First-principles data

Crystal	System	Functional	Remark	Energy relative to the polar o-phase (Pca2_1) film [meV per formula unit]
Gd-doped polar orthorhombic HfO2 (Pca2₁) with Gd on 6.25% of cation sites and charge-compensating vacancies on 1.56% of O sites	Hf30Gd2O63 SQS supercell, one configuration, matched to the polar phase's (001) plane at +1% biaxial strain, own lowest-energy orientation	r2SCAN+rVV10	not checked against measurements	-5.7